Computed values

Crystal	Symmetry	Functional	Remark	Result
Ti3Mo3IrAl	R3	GGA-PBEsol	-	atomic volume 15.1 Å^3/atom
Hg3Sn2Se2Te3	R3m	MACE-MPA-0 (machine-learned potential)	without LO-TO splitting	highest optical phonon frequency at Γ 128 cm^-1